First-principles data

optB88-vdW gives Br substituting for Se (next to 3 W) in TaWS2Se2 (R3m) (1 in 8) (remark: doubtful: the average over energy may be far from the value at the Fermi level itself, and can even change the other way) a density of states within about 0.4 eV of the Fermi energy of 0.401 states/eV per atom.